DFT results

tetragonal Bi3 Pd12 Pt1 (P4/mmm); r²SCAN; d_NN(Pd–Bi) 2.79 Å; Pd–Pd nearest-neighbor distance 2.79 Å; d_NN(Pd–Pt) 2.79 Å
monoclinic Cl9 Cs3 Tl1 V2 (C2/m); r²SCAN+U+rVV10; d_NN(V–Cl) 2.37 Å; d_NN(Tl–Cl) 2.97 Å; d_NN(Cs–Cl) 3.59 Å
hexagonal Ga1 S2 V1 (P-6m2); r²SCAN; real part ε_1 of the complex permittivity for 633 nm light 3.7; imaginary part of the dielectric function at 633 nm 18
orthorhombic N14 P8 Sr1 (Cmcm); r²SCAN; phosphorus 3p occupation number per atom 1.5; occupied P 3p band center relative to the valence band maximum -7.12 eV; nitrogen 2p occupation number per atom 4.4; occupied N 2p band center relative to the valence band maximum -3.75 eV
orthorhombic Ga3 Sn1 V12 (Pmmm); r²SCAN; largest sphere-integrated spin magnetisation 1.12 μB
RbBiMgTe3 (P21/m); r²SCAN+rVV10; electron effective mass along b 0.12 m_e; m_e* (5° from [100]) 0.57 m_e; electron m* at 5° relative to the a–b plane normal 2.6 m_e
BaPdBi2 (Cmmm); r²SCAN+rVV10; bare intraband plasma frequency ħω_p 2.54 eV; energy of the lowest plasmon mode 10.18 eV; −ε_1/ε_2 at 633 nm 0.05; total solar absorptance of an opaque surface 48 %; luminous transmittance T_lum for a 10 nm thin film 34 %; spectral extent of optical hyperbolicity 0.00 eV
rhombohedral Bi1 In2 Zn1 (R3m); r²SCAN+rVV10; imaginary part of the dielectric constant due to interband transitions at 3 eV 13; imaginary part of the dielectric constant due to interband transitions at 5 eV 3.5
monoclinic K3 La2 Se6 U1 (C2/m); r²SCAN+rVV10; ΔH_f -1.94 eV/atom
triclinic Ag2 Cl8 Rb1 Te1 (P-1); r²SCAN+rVV10; magnetic moment per atom 0.00 μB/atom
C10H12CoNO7P (P-1); r²SCAN+rVV10; nitrogen 2p occupation number per atom 2.8; occupied N 2p band center relative to the valence band maximum -6.45 eV; hydrogen 1s occupation number per atom 0.6; occupied H 1s band center relative to the valence band maximum -7.58 eV; cobalt 3d occupation number per atom 7.2; occupied Co 3d band center relative to the valence band maximum -1.95 eV
triclinic Hg1 Np1 O6 Zn2 (P-1); r²SCAN; mean Bader atomic volume of mercury 23.1 Å3; mean Bader atomic volume of zinc 10.9 Å3; mean Bader atomic volume of neptunium 14.2 Å3; mean Bader atomic volume of oxygen 14.4 Å3